DFT results

reaction Ta((CH3)3CN)(N(CH3)2)2* → Ta(N(CH3)2)2* + (CH3)3CN* on Si-terminated TaSi2(10-12); rev-vdW-DF2 (remark: this method missed its lab check); forward barrier Ea,fwd, referenced to the adsorbed reactant 1.39 eV
Cu2O(100) slab with 5.6 bridge-bonded OH per nm² (native Cu oxide model), reaction Mo(C6H6)2 → Mo(C6H6)* + C6H6, 1.43 nm² cell; HSE06-D3(BJ)//r2SCAN+rVV10 (remark: r2SCAN+rVV10 missed its lab check on barriers; a higher saddle may lie on the way; a lower path may exist; a structure isn't fully relaxed; an unconfirmed saddle; its electronic state is in doubt); TS energy relative to separated reactants 0.76 eV
the aqueous cleavage of the Ge-Ge bond of GeH2(GeH3)-GeH3 (a cluster model of germanium) by OH⁻, 3 further explicit waters, etchant at 1 mol/L, direct path with no adduct; LC-ωPBE-D3(BJ)/SMD//B3LYP-D4 (remark: this method missed its lab check; ωB97M-V's barriers for Ge and SiGe are far above those from measured etch rates); ΔG‡ at 25 °C (maximum rise in G from the reactants or any prior minimum) 120.1 kJ mol⁻¹; log10 of the Eyring rate constant per bond (s⁻¹) at 25 °C and 1 M etchant -8.3
amorphous In-Ga-Zn-O (In:Ga:Zn = 3:1:2), O atom (bonded to 1 In, 1 Ga and 1 Zn at 1.85 to 2.16 Å), defect-free, quenched sample 7; r2SCAN (remark: such values missed their lab check; a learned potential made the glass); ¹⁷O quadrupole coupling C_Q (eQV_zz/h) 4.52 MHz; EFG asymmetry parameter η 0.46